Formula, Symmetry, Functional, Remark, E_f [eV atom⁻¹]
In2Sc3Ga2P7, I4mm, rMS-RPBEl, doubtful: it includes the strain energy of another functional's geometry, -0.55
C9H7N3OSe, P-1, LDA, doubtful: it includes the strain energy of another functional's geometry, -0.15